DFT results

Formula & Case & Functional & Remark & Result \\
\hline
N on O's site in amorphous InGaZnO4 of low density (4.75 g/cm³) & at an O site originally bonded to Ga at 1.81 Å, In at 2.05 Å, In at 2.21 Å & HISS & a learned potential made the glass; not checked against measurements, and a related check on crystals missed; a single hole may be bound too weakly; one site in one model; may include the glass's own relaxation & effective correlation energy U 1.14 eV \\
hydroxylated α-cristobalite SiO2(101) (single silanols, 4.9 OH/nm²) & O atom (in C8H13HfO; bonded to C and Hf; accepting an H bond from O) of the adsorbed product of the step O-H* + Hf(MeCp)2Me(OMe) → O-Hf(MeCp)Me(OMe)* + MeCpH, adsorbed at an areal density of 0.61/nm² & PBEsol ΔSCF on r2SCAN+rVV10 geometries & not checked against measurements; the product may have lower forms & core-level O 1s binding-energy shift (relative to O bonded to C and Hf in gaseous Hf(MeCp)2Me(OMe)) 0.74 eV \\